| Formula | System | Functional | Remark | E$_{seg}$ relative to a substitutional site in bulk CuAl$_{2}$ (negative if bound) [eV] |
|---|---|---|---|---|
| Co occupying Cu sites at the (211) twin boundary of θ-CuAl$_{2}$ | substitutional at a Cu site 0.5 Å from the GB plane, one solute per 0.74 nm² | DFT (r2SCAN) | not checked against measurements | -0.12 |